With r2SCAN, we obtain for NaHSeO4 [P21/c] an electron effective mass of 0.63 electron masses. Calculations on Fe1 Ni2 [#69] with PBEsol yield a volume of 10.6 Å³ per atom. Calculations on Ir1 Ru1 [#221] (lattice parameters set to RuAl values) with revPBE yield a magnetic moment of 0.33 μB per atom. Calculations on La1 Sr1 [#166] with AM05 yield a density of states within about 0.2 eV of the Fermi level of 1.683 states/eV per atom, a mean Fermi velocity of 2.615 10⁵ m/s, a shear modulus (Hill average) of 10.59 GPa, a Young's modulus (Hill average) of 27.34 GPa, an energy relative to the Cmmm structure of -11.32 meV/atom and a Poisson's ratio (Hill average) of 0.290. Calculations on WCrO4 [Cmmm] with LAK (remark: doubtful) yield a density of states within about 0.4 eV of the Fermi level of 0.143 states/eV per atom. Calculations on HfZrNb2N4 [P2/m] (on the lattice of HfTiNb2N4) with r2SCAN+rVV10 yield a density of states within about 0.2 eV of the Fermi level of 0.315 states/eV per atom. With r2SCAN, we obtain for Ge2 Ni1 Pt1 [#14] a volume of 14.8 Å³ per atom. Calculations on ordered Li0.5Na0.5Cl [#166] (at 9 GPa) with MACE-MPA-0 (machine-learned potential) yield a volume of 16.5 Å³ per atom. Calculations on Sn2GeSiTe8 [P-42m] with PBEsol yield a density of states within about 0.4 eV of the Fermi level of 0.607 states/eV per atom. Calculations on ordered Cd0.75Zn0.25Se0.25Te0.75 [#160] (at 1.5 GPa) with PBEsol yield an electron effective mass of 0.06 electron masses. With LAK, we obtain for Cu3Se2 [P-421m] (remark: doubtful: it includes the strain energy of another functional's geometry) a formation energy of -0.21 eV per atom. Experimentally, it has a formation enthalpy of -96.8 kJ/mol (298 K). With PBEsol, we obtain for Co1 Ni1 Ru1 Si6 [#107] (at 4.5 GPa) a volume of 13.1 Å³ per atom. With PBE, we obtain for Cl3 Cs1 Sc1 [#194] a density of states within about 0.2 eV of the Fermi level of 0.457 states/eV per atom. Calculations on K2NaAlAs2 [Ibam] with PBE+D3 yield a formation energy of -0.63 eV per atom. With PBE, we obtain for Se4 Sn3 Te2 [#12] (at 1.5 GPa) (remark: doubtful) a density of states within about 0.2 eV of the Fermi level of 0.121 states/eV per atom. Calculations on Ag with PBE yield a Poisson's ratio (Hill average) of 0.364, a longitudinal speed of sound in a polycrystal of 3.594 km/s, a transverse speed of sound in a polycrystal of 1.661 km/s and an elastic Debye temperature of 213.1 K. As measured, it has a Poisson's ratio of 0.38 (fcc), a longitudinal speed of sound of 3.6 km/s (approximate), a transverse speed of sound of 1.59 km/s (polycrystal, 293 K) and a Debye temperature of 225 K (fcc, bulk value). With PBE, we obtain for ScNbMo2Fe2 [Imm2] (+0.5% uniaxial strain along [010]) a density of states within about 0.2 eV of the Fermi level of 1.036 states/eV per atom, an energy relative to the unstrained cell of 0.233 meV/atom and a uniaxial stress, positive in tension of 1.183 GPa. With rigid-ion Morse (force field), we obtain for ordered Mg0.25Zn0.75O [#121] (under biaxial strain of -1.5% in the (100) plane) a lowest optical phonon at the zone centre (negative if imaginary) of 171.0 cm⁻¹. With r2SCAN, we obtain for Ag3 I1 S1 [#146] a hole mass (harmonic mean over directions) of 1.187 m_e. Calculations on Bi1 O3 Ru1 [#161] with MACE-MPA-0 (machine-learned potential) yield an elastic constant C44 of 48.16 GPa, a Poisson's ratio (Hill average) of 0.366, a longitudinal speed of sound in a polycrystal of 4.297 km/s, a transverse speed of sound in a polycrystal of 1.976 km/s and an elastic Debye temperature of 283.5 K. Calculations on tetragonal WSi2 [#139] (under biaxial strain of -0.8% in the (001) plane) with PBE yield a lowest optical phonon at the zone centre (negative if imaginary) of 261.6 cm⁻¹. Calculations on Fe5Co3 [Im-3m] with LDA yield a density of states within about 0.2 eV of the Fermi level of 0.413 states/eV per atom, a spin polarisation near the Fermi level of -24.84 % and a largest spin moment on one atom of 2.750 μB. Calculations on a 2D sheet of Mo1 Se4 Ta1 (-1.5% in-plane uniaxial strain perpendicular to the shortest lattice vector) with rev-vdW-DF2 yield a computed band gap of 0.00 eV. Calculations on cubic perovskite PbTiO3 with PBEsol (remark: doubtful) yield an electron effective mass of 0.64 electron masses. Calculations on SbS2 [C2/c] with PET-OMat-S+D3(BJ) (machine-learned potential) yield a volume of 22.7 Å³ per atom. Calculations on Sr3VO4 [Pm-3m] with PBEsol yield a formation energy of -2.30 eV per atom. With PBE+U, we obtain for calcite-type MnCO3 (ferromagnetic) a magnetic moment of 1.00 μB per atom. Calculations on As5 In6 P1 [#156] with revPBE+D3 (remark: doubtful: it includes the strain energy of another functional's geometry) yield a formation energy of -0.27 eV per atom. With HSE06@PBE, we obtain for ordered Cs0.5Rb0.5CdF3 [#225] a computed band gap of 5.10 eV. With PET-MAD-S 1.6 (machine-learned potential), we obtain for ordered Hf0.5Ti0.5 [#8] a formation energy of 0.05 eV per atom. With MACE-MPA-0 (machine-learned potential), we obtain for ordered AgCl0.8Br0.2 [#12] a bulk modulus of 41 GPa. Calculations on KBiSn2O6 [Amm2] with SevenNet-l3i5 (machine-learned potential) yield a bulk modulus of 114 GPa.